At the WC level, orthorhombic SnSiO₄ (Cmmm) (+3% equibiaxial strain in (010), other strain components zero) shows an energy relative to the unstrained cell of 37.08 meV/atom and a mean in-plane stress, positive in tension of 18.03 GPa.
According to HSE03, tetragonal Rh₄Ni (I4/m) (under 5 GPa pressure) has a density of states within about 0.2 eV of the Fermi level of 1.083 states/eV per atom.
According to MACE-MPA-0 (machine-learned potential), tetragonal Pt₈Cu₂ZnHg (I4/mmm) has a bulk modulus of 195 GPa.
According to HSE, 2H-ZnS ([11̄00]–[0001] shear strain: +4.5%) has a lowest optical phonon at the zone centre (negative if imaginary) of 72.53 cm⁻¹.